DFT results

[B3LYP-D4/C-PCM with 12 explicit outer waters] [Al(C5H7O2)(H2O)4]2+ in water, octahedral, singlet, ligand bound by 2 carbonyl O; ligand, in any protonation state: acetylacetonate: mean bond length from Al to the ligand's carbonyl O = 1.888 Å, mean bond length from Al to water = 1.906 Å, number of hydrogen bonds donated to the outer waters = 8, number of hydrogen bonds accepted from the outer waters = 2